First-principles data

clean (110) facet of Mo, reaction HfCp2Me2 → HfC6H8* + C5H5* + CH3* (in which further bonds part too; HfCp2Me2 = bis(cyclopentadienyl)dimethylhafnium), 1.12 nm² surface unit cell by r2SCAN+rVV10 (remark: other bonds change too; the saddle covers only part of the step) -> smallest of the 5 scissile hafnium–carbon bond distances at the transition state 2.49 angstrom, longest hafnium–carbon distance in the transition state among the 5 such bonds broken in the reaction 3.38 angstrom, lower bound on the saddle-point imaginary frequency 46 cm^-1, ΔZPE‡ relative to the separated reactants -0.25 eV